HgAl$_4$Sb$_4$S (space group R3m) was studied in HSE06, where its calculated VBM–CBM gap equals 1.0 eV. Mg3Zn3S2Se4 (space group Cm) was studied in HSE06, where its calculated VBM–CBM gap equals 3.0 eV. RbMgAuSe2 (space group Cmme) was studied in GW (G0W0@PBE), where its calculated VBM–CBM gap equals 3.1 eV. Within DSH, Mg$_3$SSe$_2$ (space group Immm) is found to have a calculated VBM–CBM gap of 3.2 eV.